First-principles data

Compound; Space group; Case; Theory; Remark; Fault energy per unit area [mJ/m²]
SiC; P63mc; prismatic stacking fault on (11-20), with a shift of 1/2[1-101]; DFT-r2SCAN; not checked against measurements; 1430
Hf (hafnium metal); P6_3/mmc, #194; (0001) I3 (T2) stacking fault; LDA on r2SCAN geometries; not checked against measurements; 430